- Ba8RhAu4 (R-3m, #166): r²SCAN net spin magnetic moment including spin–orbit interaction 0.67 μB per formula unit
- BaYbPBr (R3m, #160): r2SCAN+rVV10 net spin magnetic moment including spin–orbit interaction 0.10 μB per formula unit
- BaHf2F11 (Ibam, #72): r²SCAN net spin magnetic moment including spin–orbit interaction 1.00 μB per formula unit
- La6Sn2Si (Amm2, #38): r²SCAN net spin magnetic moment including spin–orbit interaction 0.96 μB per formula unit